First-principles data

isolated Zr adatom on Ta(110) by transition-state theory on RPBE with r2SCAN+rVV10's prefactor (remark: the same calculation in r2SCAN+rVV10 missed its lab check on barriers) => rate per path of hopping in the easiest direction (25 °C) 3.1e+07 s⁻¹, rate per path of hopping in the easiest direction (100 °C) 2.8e+08 s⁻¹, rate per path of hopping in the easiest direction (250 °C) 3.6e+09 s⁻¹, rate per path of hopping in the easiest direction (400 °C) 1.5e+10 s⁻¹
W at the Σ9 (221)[1-10] symmetric tilt grain boundary in fcc Ir, substituting for Ir, 4.51 solute atoms per nm² by PBEsol + spin-orbit coupling + Landauer transport (remark: the same calculation in r2SCAN missed its lab check on pure metals' clean boundaries; may not be converged) => specific resistance added to the clean boundary's 0.252 fΩ m², specific resistance 0.924 fΩ m², mean electron reflection probability 63.4 %, Landauer conductance per area 0.6859 ×10¹⁵ S/m²
Ni_i in amorphous TiSi2O6, charge +1, mean over cells' lowest sites by r2SCAN (remark: a learned potential made the glass) => Bader charge of Ni 0.82 e, net spin moment 1 μB
amorphous Ga-Zn-O with Ga:Zn = 5:1, H atom (of a hydroxyl; nearest O at 0.963 and 2.45 Å; its O has Ga at 1.92 Å (which has 5 O), Zn at 2.04 Å (5 O)) at interstitial H (charge -1; as a hydroxyl; nearest metals Zn at 2.5 Å, Ga at 2.5 Å, Ga at 2.5 Å, Ga at 2.6 Å and Ga at 2.8 Å) by LAK on r2SCAN geometries (remark: such values missed their lab check, which had only other elements; a learned potential made the glass; metals trap two of the electrons; includes a lasting rearrangement of the glass) => quadrupole coupling C_Q of ²H 0.310 MHz, field-gradient asymmetry η 0.04
C2H5 adsorbed on Ru(0001) precovered with 1.9 chd per nm², 1.59 nm² cell, chd: 1,3-cyclohexadiene by rev-vdW-DF2 => shortest bond from adsorbate C to surface Ru 2.17 Å, shortest bond from adsorbate H to surface Ru 1.94 Å, longest C-H bond length within the adsorbate 1.16 Å, C-C bond length within the adsorbate 1.53 Å
monoclinic HfO2 in P21/c, In on Hf's site next to interstitial Cu, charge +1, spin 1/2, about C1 symmetry, nucleus: O with 1 Cu at 1.93 Å and 3 Hf at 2.15 to 2.21 Å, 1.93 Å from the atom with the most spin by HSE06 => net p spin on the atom (in its PAW sphere) 0.074 electrons
C at the Σ5 (210)[001] symmetric tilt grain boundary in bcc W, most stable site, one solute atom per 0.90 nm² by r2SCAN => shortest C-W distance from the solute 2.11 Å, Bader charge of the C solute -1.72 e, Voronoi volume of the C solute 10.1 Å³
amorphous In-Zn oxide (In:Zn = 1:2), O atom (neighbours Zn at 1.86 Å (which has 4 O), In at 2.04 Å (6 O), In at 2.17 Å (5 O); 2.55 Å from the defect) at interstitial H (charge -1; as H on metal; nearest metals In at 1.9 Å, In at 2.0 Å, Zn at 2.8 Å, In at 2.9 Å and Zn at 3.1 Å) by HSE06 on r2SCAN geometries (remark: such values missed their lab check; a learned potential made the glass; usually not the lowest form at this charge) => quadrupole coupling C_Q of ¹⁷O 4.55 MHz, field-gradient asymmetry η 0.57
perovskite BaZrO3 with 1 In for Zr and 1 interstitial H in 8 formula units, lowest arrangement found, stress-free, space group Pm, pseudocubic axes a ≤ b ≤ c by PBEsol on r2SCAN+rVV10 geometries (remark: this method missed its lab check) => optical permittivity along a 4.83, optical permittivity along b 4.78, optical permittivity along c 4.87
moly disilicide in I4/mmm, cleavage through a sheet of interstitial C in the (001) plane, C11b structure, 2.44 C per nm² or 1 per 4 primitive cells of the plane, neutral cell, cut between atomic planes 1.33 Å apart, with Si outermost on both sides by r2SCAN => rigid separation energy (at a rigid opening of 0.25 Å) 0.354 J/m², rigid separation energy (at a rigid opening of 0.45 Å) 0.910 J/m², rigid separation energy (at a rigid opening of 0.53 Å) 1.152 J/m², rigid separation energy (at a rigid opening of 0.65 Å) 1.513 J/m², rigid separation energy (at a rigid opening of 0.9 Å) 2.199 J/m², rigid separation energy (at a rigid opening of 1.4 Å) 3.103 J/m²
V_Ga near the Al2SiO5/GaN(0001) interface, 0.8 Å into the GaN from interface 1, the Ga face, (0001), of GaN against Al2SiO5, at a site bonded to 3 N + 1 O by HSE06 (remark: one site in one model; the defect moves or rebonds away from this site; includes a wider rearrangement of the stack; not converged with the cell's size; this method missed its lab check; includes rebonding) => mass-weighted displacement ΔQ between the charge states (+3/+1) 17.9 amu^½ Å
isolated Fe adatom on Rh(100) by transition-state theory on RPBE with r2SCAN+rVV10's prefactor (remark: the same calculation in r2SCAN+rVV10 missed its lab check on barriers; the prefactor is assumed, and may be tenfold off) => rate per path of exchange with a surface atom (25 °C) 9.8e-08 s⁻¹, rate per path of exchange with a surface atom (100 °C) 0.00085 s⁻¹, rate per path of exchange with a surface atom (250 °C) 26 s⁻¹, rate per path of exchange with a surface atom (400 °C) 8000 s⁻¹
alpha-aluminium oxide in R-3c, iridium incorporated on the aluminum sublattice, charge -3, spin 1/2, about C1 symmetry, nucleus: Al with 6 O at 1.84 to 1.97 Å, 4.44 Å from the atom with the most spin by DD-PBE0 on HSE06 geometries (remark: this charge is never the stable one; the isotropic part lacks core polarization) => isotropic ²⁷Al hyperfine coupling a 21.4 MHz, axial ²⁷Al hyperfine coupling b (A∥ = a + 2b) 1.46 MHz
β-Si3N4(0001) with surface densities of 6.0 nm⁻² for NH2 and 6.0 nm⁻² for NH, gain peak (mostly the antisymmetric C-H stretch of CH3 bonded to N) in the infrared difference spectrum (after less before, reacting groups only, field normal to the surface, 20 cm-1 line width) of the step N-H* + Mo(NtBu)2(NMe2)2 → N-Mo(NtBu)2(NMe2)* + HNMe2, 1.5 nm² cell by r2SCAN+rVV10 (remark: such values missed their lab check in r2SCAN+rVV10; the product may have lower forms) => harmonic wavenumber 2982 cm-1
hydroxylated monoclinic ZrO2 (-111) with a bridging OH density of 4.5 nm⁻², reaction O-H* + Zr(MeCp)2Me(OMe) → O-Zr(MeCp)2Me* + MeOH (first ligand exchange), 1.33 nm² cell by r2SCAN+rVV10 (remark: not checked against measurements; includes a rearrangement of the surface) => adsorption energy before reaction (negative if bound) -1.80 eV
Ga3AlP4 in P-43m, interstitial Fe, an ordered alloy, in the growth that favours it most, with chemical potentials relative to the elements of -0.09 eV for Fe by r2SCAN with HSE06 band edges (remark: a lower state may be missing; not checked against measurements) => formation energy with Fermi level at valence band top (charge +2) 0.83 eV, formation energy with Fermi level at valence band top (charge +1) 1.28 eV, formation energy with Fermi level at valence band top (charge 0) 2.70 eV, formation energy with Fermi level at valence band top (charge -1) 5.14 eV, formation energy with Fermi level in mid gap 2.42 eV
Al-Mo compound Al8Mo3 in C2/m, defect pair of a molybdenum vacancy and nitrogen in an interstitial position, vacancy on the 4i Mo site, cell with β = 101° by RPBE + defect scattering theory (remark: not checked against measurements; only the initial slope, as a whole at.% may add far less; may not be converged with the cell's size) => residual resistivity in the dilute limit (averaged over directions) 4350 μΩ cm per at.%
amorphous In-Ga-O with In:Ga = 1:1, O atom (bonded to 1 In and 2 Ga; 2.78 Å from the defect) at interstitial H (charge -1; as H on metal; nearest metals Ga at 1.6 Å, In at 2.0 Å, Ga at 2.7 Å, In at 2.7 Å and Ga at 3.3 Å) by LAK on r2SCAN geometries (remark: such values missed their lab check; a learned potential made the glass; usually not the lowest form at this charge) => quadrupole coupling C_Q of ¹⁷O 4.69 MHz
amorphous form of HfOF2, ligand transfer F* + Sn(acac)2 → acac* + SnF(acac), which hands acac to a top Hf atom (originally bonded to 6 F), 1.39 nm² cell by r2SCAN+rVV10 (remark: this method missed its lab check on barriers; a lower path may exist; one site of one small amorphous model) => activation barrier (from the adsorbed state) 0.19 eV, transition-state energy (relative to the separated reactants) -1.14 eV, reverse barrier (from the adsorbed products) 0.64 eV
amorphous Ga-Zn oxide (Ga:Zn = 2:1), Ga atom (bonded to 5 O; 3.48 Å from the defect) at interstitial H (charge -1; as H on metal; nearest metals Zn at 1.6 Å, Zn at 1.7 Å, Zn at 2.8 Å, Ga at 3.0 Å and Zn at 3.1 Å) by LAK on r2SCAN geometries (remark: such values missed their lab check; a learned potential made the glass; usually not the lowest form at this charge) => quadrupole coupling C_Q of ⁷¹Ga -26.2 MHz
the transition state of the gas-phase ligand exchange HfI4 + TiCl4 → HfClI3 + TiCl3I, singlet path, step 1 of 2 by ωB97X-D3(BJ) => Ti-I distance (bond that the reaction forms) 3.87 Å, Ti-I Mayer bond order (bond that the reaction forms) 0.05
zinc-blende carborundum, potassium incorporated on the carbon sublattice, charge +3 by HSE06 (partly with r2SCAN force constants) + T-matrix (remark: not checked against measurements; the defect's scattering is probably a little low; a charged defect's resonance can depend on the cell's size; from a small supercell, whose images affect the defect strongly) => lowest resonant phonon-scattering frequency (sharp or broad, from the scattering phase shifts) 3.3 THz
amorphous MgSiO3, one Ar atom, at one cell's lowest site, centred 2.69 Å from the nearest atom of the undisturbed glass, closest contact Ar to O 2.82 Å by r2SCAN+rVV10 (remark: not checked against measurements; a learned potential made the glass) => solution energy (from the free gas, negative if bound) -0.06 eV, zero-point correction to the solution energy 0.02 eV
non-crystalline SiO2 bearing 4.1 fluorine atoms per nm², etch step (*O)3SiF + ClF3(g) → (*O)2SiF2 + *OClF2 (ClF3 breaking the Si-O back bond), at the Si that starts bonded to F at 1.56, O at 1.61, O at 1.62 and O at 1.64 Å, whose 1.64 Å bond breaks, 1.45 nm² cell by r2SCAN+rVV10 (remark: one patch of a glass that a learned potential made; one site of one small amorphous model; the surface is metastable, as it has a lower form) => Si-F distance at the transition state (a bond that the reaction forms) 1.69 Å, O-Cl distance at the transition state (a bond that the reaction forms) 2.04 Å, F-Cl distance at the transition state (a bond that the reaction breaks) 2.15 Å, Si-O distance at the transition state (a bond that the reaction breaks) 1.94 Å